Task: estimate the LAK on r²SCAN geometries result for an In atom (bonded to 5 O; 3.51 Å from the defect) at an O vacancy holding two H (charge +2; as one H on metal and a hydroxyl; the missing O was bonded to 1 In, 1 Ga and 2 Zn; nearest metals Ga at 1.9 Å, Zn at 2.1 Å, Zn at 2.5 Å, In at 2.6 Å and Ga at 3.5 Å) in a-InGaZnO4 model prepared by cooling at 3 K/ps (remark: such values missed their lab check, which had only other elements; a learned potential made the glass; includes a lasting rearrangement of the glass).
Answer: quadrupole coupling C_Q of ¹¹⁵In 175 MHz